DFT results

NbMn2Ni9 (P4/mmm)
functional: r²SCAN
heat of formation: -0.19 eV per atom

AgAl5Te8 (P-42m)
functional: r2SCAN+rVV10
lattice thermal conductivity along the a axis at 300 K from the Boltzmann transport equation with r2SCAN: 3.52 W m-1 K-1
BTE-calculated b-direction phonon thermal conductivity κ_ph at 300 K in r2SCAN: 3.52 W m-1 K-1
lattice thermal conductivity κ_L in the c direction at 300 K from the phonon BTE with the r2SCAN functional: 1.10 W m-1 K-1
κ-weighted median phonon MFP (r2SCAN, BTE, 300 K): 31.1 nm
average LTC at 300 K excluding isotope scattering, from r2SCAN Boltzmann transport calculations: 2.76 W m-1 K-1
four-phonon scattering fraction for heat-carrying modes at 300 K from the Boltzmann transport equation with r2SCAN: 14.2 %

Zr5MnSb2 (I4/mcm), (100) surface plane
functional: r²SCAN
electron work function: 3.93 eV

BaSr2Ag4 (Immm), (107) surface plane
functional: r²SCAN
electron work function: 2.71 eV

Sr3TaSb3O (Pnma), temperature: 600, carriers: holes, doping: 19
functional: r2SCAN's bands with HSE06's correction to the gap (with spin-orbit coupling)
calculated E_g^SOC: 1.29 eV

LiPbHoSe3 (Pnma)
functional: Meep, on r2SCAN+rVV10 with the gap of HSE06
wire-grid polarizer extinction ratio at 248 nm: 33.6 dB
wire-grid polarizer transmittance at 248 nm: 47 %

Zr2Se3 (R-3), (2-1-13) surface plane
functional: r²SCAN
electron work function: 4.30 eV

Sb3Te2 (R-3m)
functional: r²SCAN
width of the photon-energy range with indefinite permittivity: 0.00 eV
metric chroma (C*): 2
lightness in CIE L*a*b* colour space: 90
a* (+ red, − green): -1
CIE b*: -1
minimum principal-axis plasma energy ħω_p,min: 4.95 eV

calcium ferrite-type magnesium aluminate (Pnma)
functional: r²SCAN
bulk modulus K: 216 GPa
measured: bulk modulus 213 GPa (calcium ferrite type, pressure derivative fixed to 4)

TlIn3Se4 (I422)
functional: r2SCAN+rVV10
calculated energy gap: 0.44 eV

HfTiSb (I4/mmm)
functional: r²SCAN
heat of formation: -0.58 eV per atom

Cu2MnTi3Se8 (R-3m)
functional: GGA-PBEsol
average transport spin polarization P (phonon scattering only): -8 %
maximum current spin polarization in any direction (electron–phonon scattering only): 17 %
magnitude of the average transport spin polarization (electron–phonon scattering only): 8 %
intrinsic (phonon-limited) resistivity along the easy transport direction at 300 K: 132.85 μΩ cm

Ta4CN3 (Pm-3m)
functional: r²SCAN
RMS Fermi velocity v_F,rms: 9.87 10⁵ m/s
unscreened plasma frequency along a: 9.66 eV
plasma energy along the b direction: 9.66 eV
c-axis plasma frequency: 9.66 eV

Rb2Li2GeO4 (P-1), element: O, site: O2
functional: BSE on r2SCAN
Bethe-Salpeter exciton binding energy E_b of the first O 1s absorption peak: 1.9 eV
O K-edge linear dichroism: 4.22 Mb

Sr2La2MgTi3O12 (P1)
functional: HSE06 with independent particles, at long wavelengths
long-wavelength birefringence in the independent-particle approximation with HSE06 bands: 0.021
zero-frequency refractive index n(0) from HSE06 bands in the IPA: 2.10

ordered Cd0.2Zn0.8O (P3m1)
functional: DD-r2SCANH with spin-orbit coupling
calculated energy gap: 1.44 eV